{"compound": "RhIn3", "space_group": "P42/mnm", "system": "+0.75% biaxial strain in the (110) plane", "method": "PET-OMat-S (machine-learned potential)", "strain energy [meV/atom]": 0.968, "average in-plane normal stress (+ tensile, − compressive) [GPa]": 0.878}
{"compound": "V2Zr2Se7Te", "space_group": "Pm", "method": "HSE06+D3(BJ)", "calculated electronic band gap [eV]": 0.00}
{"compound": "O", "space_group": "Cmcm, no. 63", "system": "initial space group Cmcm", "method": "rVV10", "remark": "doubtful", "a-axis lattice constant [Å]": 7.483, "b-axis lattice constant [Å]": 4.065}
{"compound": "CoPt2Ni9", "space_group": "P-3m1", "system": "+1% biaxial strain in the (0001) plane", "method": "SOGGA11", "magnetic moment [Bohr magnetons per atom]": 0.66}
{"compound": "Co3Pd4Ni", "space_group": "Pmm2", "system": "+1% uniaxial strain along [010], other dimensions held", "method": "HSE12s", "magnetic moment [Bohr magnetons per atom]": 1.15}
{"compound": "Fe4CoPt3", "space_group": "P4/mmm", "method": "PET-OMat-S (machine-learned potential)", "remark": "without LO-TO splitting", "top zone-centre optical mode [cm-1]": 252}
{"compound": "C2 Ga1 Ti3", "space_group": "P6₃/mmc, no. 194", "method": "PET-OMAD-S (machine-learned potential)", "C44 [GPa]": 117.7, "ν_VRH": 0.207, "polycrystalline longitudinal sound velocity [km/s]": 7.593, "shear sound speed (polycrystalline) [km/s]": 4.617, "elastic-constant Debye temperature T_D [K]": 659.3}
{"compound": "TaNbB3", "space_group": "Amm2", "method": "TM", "N(E) within ~0.2 eV of E_F [states/eV per atom]": 0.263}